DFT results

We ran PBEsol on Sr6V4AsO15 (space group R3m) and found that its largest single-site spin moment (m_max) is 0.330 μB.

When Ta4Pb3CdO14 (space group R-3m, rhombohedral) is calculated with r2SCAN, the electron effective mass m* is 0.94 mₑ.

We ran HSE06 on WPbO4 (space group P213) and found that its calculated maximum bandgap in the neighbourhood of the Fermi energy is 5.702 eV and its calculated ε(lowest unoccupied) − ε(highest occupied) is 5.702 eV. In the lab, WPbO4 (scheelite, I41/a) shows a band gap of 3.9 eV.

We ran r2SCAN on AlZr6O (space group R-3, rhombohedral) and found that its average DOS within approximately ±0.2 eV of the Fermi level is 0.810 states/eV per atom.

We ran r2SCAN on the (11-20) surface of Ag6InAl (space group R-3) (7.6 Å film) and found that its workfunction is 4.26 eV.

When the (010) facet of GaCd2AgSe4 (space group Cm, monoclinic) (8.4 Å thick) is calculated with PBEsol, the VBM depth below vacuum is 5.51 eV.

We ran r2SCAN on the (11-20) surface of Bi2AsSe (space group R-3m) (10.2 Å film) and found that its average DOS within approximately ±0.2 eV of the Fermi level is 0.195 states/eV per atom.

When a neutral N interstitial in Ti8N3O (space group C2/m) (36-atom cell, from the pure elements) is calculated with PBEsol, the defect formation enthalpy ΔHf is -3.72 eV.

We ran r2SCAN on the (11-20) surface of Ta2N (space group P-31m) (7.9 Å film) and found that its surface formation energy is 3.39 J m⁻².

When AgPd3Se6 (space group R3, rhombohedral) is calculated with r2SCAN, the cell parameter a is 6.555 Å and the c is 16.94 Å.

When a neutral Mg-on-Ti antisite defect in Zn6TiMg (space group P4/mmm, tetragonal) (32 atoms/cell) is calculated with PBEsol, the average DOS within approximately ±0.4 eV of the Fermi level is 0.453 states/eV per atom.

We ran HSE06 on the (101) facet of La2Ca4As3O2 (space group I4/mmm, tetragonal) (13.3 Å thick) and found that its average DOS within approximately ±0.2 eV of the Fermi level is 0.264 states/eV per atom.

We ran PBEsol on GaSc4Te2Se (space group P2/m, monoclinic) and found that its average DOS within approximately ±0.4 eV of the Fermi level is 0.431 states/eV per atom.

When the (001) facet of SnO2 (space group Fd-3m, cubic) (4.5 Å thick) is calculated with LDA, the surface formation energy is 1.06 J m⁻².

We ran EAM (force field) on CuNi2Co (space group I4/mmm, tetragonal) and found that its min. optical phonon freq. at Γ (imag. as negative) is 195.6 cm^-1.

We ran MACE-MPA-0 (machine-learned potential) on the (100) surface of YNi2B2C (space group I4/mmm) (3.5 Å film) and found that its surface formation energy is 1.93 J m⁻².

We ran r2SCAN on a Sn-on-In substitution (next to 4 As) in In5As3S3 (space group Pm, monoclinic) (1/15 substitution) and found that its cell parameter a is 4.214 Å, its b is 12.57 Å, its c is 6.016 Å, its average distance from the dopant site to its 4 nearest neighbors is 2.665 Å and its volumetric strain based on volume per atom is 1.190 %.

When a neutral Li self-interstitial in LiK2Sb (space group Cmcm, orthorhombic) (32 atoms/cell) is calculated with r2SCAN+rVV10 (remark: doubtful: the moment doesn't fit the electron count, so bands are partly filled on this k-mesh), the net spin magnetic moment per cell is 0.750 μB and the largest single-site spin moment (m_max) is 0.072 μB.

When a neutral Y-on-Al antisite (site 1 of 3) in LaY2Al9 (space group C2/m) (36-atom cell, from the pure elements) is calculated with PBEsol, the defect formation enthalpy ΔHf is 1.72 eV.

When a free-standing 2D crystal of HgSnSe2 (space group R3m, rhombohedral) (3-layer) is calculated with rev-vdW-DF2 (remark: doubtful), the workfunction is 4.56 eV.

When a neutral vacancy on the Ir sublattice in Ga9Ir2Y3 (space group C2/m, monoclinic) (28 atoms/cell) is calculated with r2SCAN, the average outward displacement of the defect's nearest neighbors is -0.036 Å and the maximum host-atom displacement Δr_max is 0.165 Å.

When AlGaMgSe3Te (space group P1, triclinic) is calculated with HSE06, the calculated bandgap is 2.80 eV.

We ran PBEsol on Ir5Ti4Sc (space group P4/mmm, tetragonal) and found that its bulk modulus B0 is 228 GPa.

We ran r2SCAN on the (100) facet of Co2RuTa (space group I4/mmm, tetragonal) (9.2 Å thick) and found that its surface formation energy is 3.20 J m⁻².

We ran HSE06 on a Fe-on-Pt substitution (3-fold site) in Pd4Pt2GeSi2 (space group P1, triclinic) (1/6 substitution) and found that its average DOS within approximately ±0.4 eV of the Fermi level is 0.155 states/eV per atom, its spin polarization near EF is -10.48 %, its net spin magnetic moment per cell is 2.752 μB and its largest single-site spin moment (m_max) is 2.990 μB.

We ran r2SCAN on the (100) surface of CoSn4 (space group P4/nbm) (12.4 Å film) and found that its surface formation energy is 0.81 J m⁻².

We ran r2SCAN on the (001) facet of RuW5Ta6 (space group Immm, orthorhombic) (20.3 Å thick) and found that its workfunction is 4.83 eV.

We ran HSE06 on a neutral vacancy on the Se sublattice (site 2 of 3) in La8Ge3Se5 (space group R-3m, rhombohedral) (32 atoms/cell) and found that its average DOS within approximately ±0.4 eV of the Fermi level is 0.286 states/eV per atom.

We ran HSE06 on InCdRbI6 (space group P312, trigonal) and found that its electron effective mass m* is 0.59 mₑ.

We ran r2SCAN+rVV10 on the (110) surface of TaWCr2 (space group Fm-3m) (6.4 Å film) and found that its average DOS within approximately ±0.2 eV of the Fermi level is 1.247 states/eV per atom.

We ran PET-OMat-S (machine-learned potential) on In2ZnTi (space group P4/mmm, tetragonal) and found that its bulk modulus B0 is 79 GPa.

When the (010) facet of SnGaAg2Sr (space group Imm2, orthorhombic) (4.5 Å thick) is calculated with r2SCAN, the average DOS within approximately ±0.2 eV of the Fermi level is 0.518 states/eV per atom.